DFT results

Formula; Space group; System; Functional; Remark; Result
Pt2RuSc3; P4/mmm, no. 123; (110) face, 7.0 Å film; GGA-PBEsol; -; D(E) averaged from about 0.2 eV below to about 0.2 eV above EF 0.728 states/eV per atom
Ru3V; P6_3/mmc, no. 194; (0001) face, 8.4 Å film; r²SCAN; -; D(E) averaged from about 0.2 eV below to about 0.2 eV above EF 0.904 states/eV per atom
InPt2Y; P2_1/m, no. 11; (010) face, 8.7 Å film; GGA-PBEsol; -; D(E) averaged from about 0.2 eV below to about 0.2 eV above EF 0.456 states/eV per atom
Ni2Pd; P-3m1, no. 164; (0001) face, 12.4 Å film; GGA-PBEsol; -; "D(E) averaged from about 0.2 eV below to about 0.2 eV above EF 1.592 states/eV per atom; DOS spin polarization near EF -73.48 %; maximum local spin moment 0.777 Bohr magnetons"
Ag3Au2; Fdd2, no. 43; (010) face, 10.5 Å film; r2SCAN+SOC; doubtful: a label or description may not fit the structure that was computed; D(E) averaged from about 0.2 eV below to about 0.2 eV above EF 0.286 states/eV per atom
CInTiV; P6_3mc, no. 186; (11-20) face, 7.6 Å film; r²SCAN; -; D(E) averaged from about 0.2 eV below to about 0.2 eV above EF 0.611 states/eV per atom
AlZnZr2; I4/mmm, no. 139; (100) face, 8.6 Å film; TASK; -; D(E) averaged from about 0.2 eV below to about 0.2 eV above EF 0.829 states/eV per atom
Ag6CaY2; P6/mmm, no. 191; (10-10) face, 21.0 Å film; LDA; -; D(E) averaged from about 0.2 eV below to about 0.2 eV above EF 0.678 states/eV per atom
TiMoAlC; P63mc; -; HSE; -; D(E) averaged from about 0.2 eV below to about 0.2 eV above EF 0.342 states/eV per atom
Al2Ba3GeSi; Imm2, no. 44; -; HISS; -; D(E) averaged from about 0.2 eV below to about 0.2 eV above EF 0.294 states/eV per atom
Pt7Ni2; P-31m; -; HSE; -; "D(E) averaged from about 0.2 eV below to about 0.2 eV above EF 0.455 states/eV per atom; DOS spin polarization near EF -10.12 %; maximum local spin moment 1.475 Bohr magnetons"
Pt3Rh; Pm-3m, no. 221; (111) face, 9.0 Å film; v2-sregTM; doubtful; D(E) averaged from about 0.2 eV below to about 0.2 eV above EF 1.986 states/eV per atom